DFT results

- vacuum-separated ZrO2 (111) slab containing 5 cation planes and constructed from the non-centrosymmetric orthorhombic structure (space group Pca2_1), polar axis c, at +3% biaxial strain, bare: r2SCAN+rVV10 (remark: not checked against measurements; the k-mesh can miss a band edge) IE (positive polar face) 6.52 eV, ionisation energy at the polarisation's negative face 6.90 eV, electron affinity χ of the positively poled surface 2.80 eV, electron affinity (negative polarization face) 3.18 eV, calculated energy gap (counting any surface states) 3.72 eV
- vacuum-separated HfO2 (110) slab containing 7 cation planes and constructed from the non-centrosymmetric orthorhombic structure (space group Pca2_1), polar axis c, bare: HSE06 on r2SCAN+rVV10 geometries (remark: this method missed its lab check; the k-mesh can miss a band edge) ionisation potential from the bulk valence band maximum at the higher-vacuum-level face 7.05 eV, depth of the bulk valence band maximum below the lower of the two surface vacuum levels 6.93 eV